## VAl intermetallic (P4/mmm), Ga at the Al position (Ga_Al), x_Ga = 25%
GGA-PBE results
density of states within about 0.4 eV of the Fermi energy: 0.762 states/eV per atom

## Li5In4 (P-3m1), Al substituting for In (next to 3 In and 11 Li), 1 in 16
vdW-DF results
density of states within about 0.4 eV of the Fermi energy: 0.173 states/eV per atom

## orthorhombic CrB, W at the Cr position (W_Cr), substituted fraction x = 1/12
AM05 results
density of states within about 0.4 eV of the Fermi energy: 0.694 states/eV per atom

## Sn3SiGe2 (Imm2), As substituting for Ge (next to 2 Ge and 2 Sn), 10% As
vdW-DF-cx results
density of states within about 0.4 eV of the Fermi energy: 0.157 states/eV per atom

## HfZrC2 (P4/mmm), neutral Zr-on-Hf antisite, 32-atom cell
LAK results
density of states within about 0.4 eV of the Fermi energy: 0.118 states/eV per atom

## LiScTaS₄ (lithium scandium tantalum sulfide) (P2/m)
rev-vdW-DF2 results
density of states within about 0.4 eV of the Fermi energy: 0.273 states/eV per atom

## ZnMnTe₂ (zinc manganese telluride) (P312)
LDA results
remark: not the ground state
density of states within about 0.4 eV of the Fermi energy: 0.583 states/eV per atom
spin polarization near the Fermi level: -10.23 %
largest local spin magnetic moment μ_spin: 3.863 μ_B

## NbWS2Se2 (P3m1)
optB88-vdW results
density of states within about 0.4 eV of the Fermi energy: 0.390 states/eV per atom